According to r2SCAN+SOC, a neutral vanadium antisite on the Cu site in CuGa2V (P4/mmm) (calculated in a cell of 32 atoms) has a D(E) averaged from about 0.4 eV below to about 0.4 eV above EF of 0.392 states/eV per atom.

According to DFT (PBEsol), C2CrTa (R-3m) has a D(E) averaged from about 0.4 eV below to about 0.4 eV above EF of 0.571 states/eV per atom, a spin polarization near EF of 36.17 % and a maximum spin magnetic moment on a single atom of 1.514 μB.